Simulation summary

At the GGA-PBE level, the (010) Ge2N2O surface in No. 36 (film 8.7 angstroms in thickness) shows an electron affinity of 4.87 eV. When ZrO2 (phase not stated) is measured, the electron affinity is 2.07 eV. At the GGA-PBE level, the (100) surface of ZrO2 in Pca21 (7.9 Å film) (remark: doubtful: a label or description may not fit the structure that was computed) shows an electron affinity of 3.47 eV. Experiment gives ZnSe (F-43m) an electron affinity of 4.09 eV (approximate value). According to GGA-PBEsol, the (10-10) wurtzite ZnSe surface (film 6.9 angstroms in thickness) has an electron affinity of 3.82 eV. At the LDA level, a sheet of InGaSe2 in R3m (2 layers) (remark: doubtful) shows an electron affinity of 4.76 eV.